## Au4 cluster adsorbed on clean RuAl(110), lowest form found, unreacted with the surface
RPBE results
remark: the same calculation in r2SCAN+rVV10 missed its lab check; a larger cell may hold a lower, longer shape
average adatom–adatom binding energy per atom of the cluster, isolated-adatom reference (positive = attractive): 0.07 eV
reaction energy for cluster(N) → cluster(N−1) + isolated adatom, all adsorbed: 0.09 eV
energy per metal atom referenced to the bulk phase of the metal: -0.30 eV
Eb/n relative to isolated gas-phase atoms (positive = bound): 2.75 eV
splitting energy into 2-atom + 2-atom adsorbed clusters: 0.17 eV

## supported Ag_4 cluster on a single layer of MoSe2, lowest form found, unreacted with the surface
PBEsol results
remark: the same calculation in r2SCAN+rVV10 missed its lab check
average adatom–adatom binding energy per atom of the cluster, isolated-adatom reference (positive = attractive): 0.87 eV
energy per metal atom referenced to the bulk phase of the metal: 1.40 eV
Eb/n relative to isolated gas-phase atoms (positive = bound): 1.69 eV
splitting energy into 2-atom + 2-atom adsorbed clusters: 1.32 eV

## Ta_2 on hydroxylated m-HfO2(-111) (2.3 terminal and 2.3 bridging OH groups per nm²), lowest form found, including any reaction with the surface
HSE06+D3(BJ)//r2SCAN+rVV10 results
remark: the same calculation in r2SCAN+rVV10 missed its lab check; may include a change of the surface itself; it reacts with the surface, and a lower structure may well be missing
average adatom–adatom binding energy per atom of the cluster, isolated-adatom reference (positive = attractive): 1.34 eV

## cluster of 4 Re atoms on α-cristobalite SiO2(101) terminated by 2.4 OSi(CH3)3 and 2.4 OH groups per square nanometer, lowest form found, unreacted with the surface
HSE06+D3(BJ)//r2SCAN+rVV10 results
remark: the same calculation in r2SCAN+rVV10 missed its lab check; an atom lies within the surface; may include a change of the surface itself; rests on an intact structure that is metastable against reacting with the surface
average adatom–adatom binding energy per atom of the cluster, isolated-adatom reference (positive = attractive): 2.56 eV